rev-vdW-DF2 predicts that CH3Cl on the (101) face of Al/Cu-terminated θ-CuAl2 has a change in zero-point vibrational energy (ZPVE) upon adsorption of 0.02 eV, a net Bader charge of the adsorbate of -0.05 e, an adsorption-induced work function change at a coverage of one adsorbate per 1.41 nm² of -0.31 eV and a highest harmonic vibrational frequency of the adsorbate of 3081 cm⁻¹.

rev-vdW-DF2 gives Al(C2H5)2(acac) adsorbed on Al-terminated NiAl(100) (acac: acetylacetonate) a change in zero-point vibrational energy (ZPVE) upon adsorption of -0.04 eV, a net Bader charge of the adsorbate of -1.92 e, an adsorption-induced work function change at a coverage of one adsorbate per 1.49 nm² of -0.49 eV and a highest harmonic vibrational frequency of the adsorbate of 3044 cm⁻¹.